DFT results

formula	space group	functional	density of states N(E) averaged over approximately EF ± 0.4 eV [states/eV per atom]
V2PdAgS4	P-3m1	r²SCAN	0.412